DFT results

1. ordered Zr5Cu2In0.5Ga0.5 [Cmmm]: vdW-DF2 (remark: doubtful: it includes the strain energy of another functional's geometry) energy of mixing from Zr5Cu2In and Zr5Cu2Ga in the I4/mmm structure 3.800 meV/atom